Computed values

According to HSE12s+SOC, GaCo2Ge2 [P-3m1] has a mean atomic volume of 13.1 Å³/atom. At the MACE-MPA-0 (machine-learned potential) level, Ga7As4Sb3 [R3m] (at 8 GPa) shows a mean atomic volume of 23.4 Å³/atom. According to PBEsol, Al4Cu2MoNb [P-4m2] has a mean atomic volume of 14.4 Å³/atom. According to r2SCAN, Mn2Pd2Sr2Si3Ge [C2] (remark: doubtful) has a mean atomic volume of 19.0 Å³/atom.